HISS run on TaTi5Fe2 in P-4m2 (remark: doubtful: it relaxed to a cell whose proportions differ from the given one's by over 8%) finished: calculated energy gap = 0.00 eV
B3LYP run on Ba2SrCaTe4 in P2/m finished: calculated energy gap = 2.77 eV